formula & symmetry & method & result \\
\hline
Sr2PtHfO6 & P21/c & HSE06 & calculated minimum direct band gap 3.53 eV; calculated Eg^SOC 3.44 eV \\
Ba2PbMoO6 & P21/c & HSE06 & calculated minimum direct band gap 2.17 eV \\
Sr4SiP4 & P-43n & HSE06 & calculated minimum direct band gap 2.00 eV; calculated Eg^SOC 1.98 eV \\
hexacelsian (barium aluminum silicate) & P-3 & HSE06 & calculated minimum direct band gap 6.89 eV \\
SrAu2O4 & I41/a & HSE06 & calculated minimum direct band gap 3.27 eV \\
Sr4Ce4O11(O2) & P1 & HSE06 & calculated minimum direct band gap 3.83 eV; calculated Eg^SOC 3.67 eV \\
arsenenic acid (HAsO3) & C2/c & HSE06 & calculated minimum direct band gap 5.32 eV \\
CuGa2O2(PO4) & C2/c & HSE06 & calculated minimum direct band gap 3.20 eV; calculated Eg^SOC 3.19 eV; density ρ 2.87 g/cc; decomposition energy (negative if stable) 27 meV/atom \\
PbBi6O4(PO4)4 & P-1 & HSE06 & calculated minimum direct band gap 4.85 eV; density ρ 7.29 g/cc; decomposition energy (negative if stable) -14 meV/atom \\
magnesium carbonate (MgCO3) & Cmcm & HSE06 & calculated minimum direct band gap 6.73 eV \\
LiCuMgSnS4 & I-4 & HSE06+D3 & calculated minimum direct band gap 2.48 eV; calculated Eg^SOC 2.48 eV; density ρ 3.48 g/cc; decomposition energy (negative if stable) 34 meV/atom \\
BeAlPSe & P3m1 & HSE06 & calculated minimum direct band gap 3.39 eV; calculated Eg^SOC 2.67 eV \\
Sr6Bi2Te3 & C2/m & HSE06 & calculated minimum direct band gap 1.11 eV; calculated Eg^SOC 0.51 eV \\
IrAlSi & Cmce & HSE06 & calculated minimum direct band gap 0.38 eV \\
Pb(CO3)2 & R-3 & HSE06 & calculated minimum direct band gap 3.67 eV; calculated Eg^SOC 2.86 eV \\
Ga16TeO24F6 & P-3 & HSE06 & calculated minimum direct band gap 4.00 eV; calculated Eg^SOC 3.88 eV \\